monoclinic HfO2 (P21/c), interstitial O next to interstitial O, charge +2, C1 symmetry by r²SCAN => mean distance from O to 2 O neighbours (for the defect's O with the shorter distance to its nearest O, 96-site cell, one k-point) 1.482 Å, bond length O-O (the 2nd shortest at the defect, 96-site cell, one k-point) 1.488 Å, net integrated spin magnetization 0 Bohr magnetons
cubic In₂O₃, interstitial O, C1 geometry, q = +2 by RPBE at r2SCAN's lattice => interatomic distance d_O–O from the defect O, averaged over 2 adjacent O atoms 1.461 Å